[r²SCAN+rVV10] Na2CuAs (P63/mmc): magnetic moment per atom = 0.0 μB per atom
[HSE06+D3] BiCuS2 (P21/m): magnetic moment per atom = 0.0 μB per atom
[r²SCAN+rVV10] monoclinic TlBF4 (C2/c): magnetic moment per atom = 0.0 μB per atom
[r2SCAN meta-GGA] rhombohedral NaAu3 (R-3m): magnetic moment per atom = 0.0 μB per atom
[r2SCAN meta-GGA] SmPd2P2 (I4/mmm) (remark: 4f moments left out): magnetic moment per atom = 0.0 μB per atom
[r2SCAN meta-GGA] tetragonal Gd2InSn (I4/mmm): magnetic moment per atom = 0.0 μB per atom
[optB86b-vdW] hexagonal SnP (P6_3/mmc): magnetic moment per atom = 0.0 μB per atom
[r2SCAN meta-GGA] tetragonal CaZrCoSi (P4/nmm): magnetic moment per atom = 0.0 μB per atom
[r2SCAN meta-GGA] MnFe2N (I4/mmm): magnetic moment per atom = 0.5 μB per atom
[r²SCAN+rVV10] Tl2Cu3Pd2PtO8 (Pmm2): magnetic moment per atom = 0.0 μB per atom
[r2SCAN meta-GGA] tetragonal Zr2Tl3Ge2Te2 (I4/mmm): magnetic moment per atom = 0.0 μB per atom
[r2SCAN meta-GGA] tetragonal SrAc2O4 (I-42d): magnetic moment per atom = 0.0 μB per atom